Compound, Symmetry, System, Theory, Result
Sc6SnSe5, C2/m, "neutral Sn-on-Se antisite (site 1 of 3), 36-atom cell", DFT-HSE06, D(E) averaged from about 0.4 eV below to about 0.4 eV above E_F 0.378 states/eV per atom
Al3Mo2V2, R-3m, -, PET-OMAD-S (machine-learned potential), polycrystalline shear modulus in the Voigt-Reuss-Hill approximation 51.91 GPa; Young's modulus (Voigt–Reuss–Hill average) 141.4 GPa; elastic modulus C11 268.3 GPa; elastic modulus C12 139.1 GPa; elastic modulus C13 103.0 GPa; elastic modulus C33 310.3 GPa
PtFr2H2, I4/mmm, "(100) face, thickness t = 8.8 Å", DFT-r2SCAN, ionization potential 1.97 eV
AuY6Se5, C2/m, -, PET-MAD-S 1.6 (machine-learned potential), polycrystalline shear modulus in the Voigt-Reuss-Hill approximation 32.92 GPa; Young's modulus (Voigt–Reuss–Hill average) 83.75 GPa; Voigt-Reuss-Hill Poisson ratio ν_VRH 0.272; longitudinal wave speed c_L in a polycrystal 4.099 km/s; v_t (polycrystal) 2.294 km/s; elastic-constant Debye temperature T_D 260.4 K
ordered Hf0.25Ti0.75O2, Immm, "F dopant on an O site (site 2 of 3), 1 of 32 replaced", DFT-HSE06, calculated widest band gap in the vicinity of the Fermi level 2.513 eV; calculated HOMO-LUMO gap 1.081 eV; net spin magnetisation per cell 1 μB; maximum local spin moment 0.364 μB
ZnCdMgS3, P6_3mc, -, DFT-HSE06, ΔE_f -1.09 eV per atom
In4Be2SiGeN8, Amm2, -, SevenNet-0 (machine-learned potential), ΔE_f -0.30 eV per atom
Ti3Ru, Immm, -, DFT-r2SCAN, unit-cell parameter a 3.099 angstrom; b 4.484 angstrom; cell parameter along the c axis 9.024 angstrom; mass density 6.480 g/cm3; ⟨d_NN⟩ 2.613 angstrom; minimum nearest-neighbour distance 2.575 angstrom
GaPdU, P-62m, "(10-10) face, thickness t = 5.9 Å", DFT (LDA), work function Φ 3.42 eV
Cs2GeI4, I4/mmm, -, PET-OMat-S+D3(BJ) (machine-learned potential), ΔE_f -1.32 eV per atom
TaRhCuGa, F-43m, -, DFT-HSE06, calculated widest band gap in the vicinity of the Fermi level 0.409 eV; calculated HOMO-LUMO gap 0.409 eV
Fe4Pt2Pd2Ni, C2/m, -, PBEsol+DMFT, largest paramagnetic-state d-shell local moment at long times 2.692 μB; max. d-shell μ_inst 2.876 μB